Simulation summary

compound  space group  method  formation energy per atom [eV per atom]
rhombohedral SrCd$_2$As$_6$O$_{18}$  R-3m  r²SCAN+rVV10  -1.63
rhombohedral TiGe$_3$O$_6$  R3  DFT (r2SCAN)  -1.97